Simulation summary

Mg3Ag4Al intermetallic in I4/mmm; r²SCAN+SOC; density of states within about 0.2 eV of the Fermi level: 0.213 states/eV per atom
Cu2ZnPbSe3Te in Cm; SevenNet-l3i5 (machine-learned potential); shear modulus (Hill average): 11.26 GPa; Young's modulus (Hill average): 31.33 GPa; Poisson's ratio (Hill average): 0.392; longitudinal speed of sound in a polycrystal: 3.223 km/s; transverse speed of sound in a polycrystal: 1.360 km/s; elastic Debye temperature: 154.4 K